First-principles data

When K2SiN2 (space group Ibam) is calculated with DFT-r2SCAN, the crystal density is 2.71 g/cm3, the energy relative to the most stable decomposition products is 5 meV atom⁻¹ and the energy of cohesion is 3.89 eV atom⁻¹. When AgGa2AsSe2 (space group I-4m2) is calculated with DFT-r2SCAN, the cell volume per atom is 24.2 Å^3/atom. When the (11-2) facet of Ta2NiAs (space group P21/m, monoclinic) (non-spin-polarized) is calculated with DFT-r2SCAN, the E_surf is 1.81 J/m2. When Ba6O5 (space group C2/m, monoclinic) is calculated with DFT-r2SCAN, the compression modulus is 52 GPa.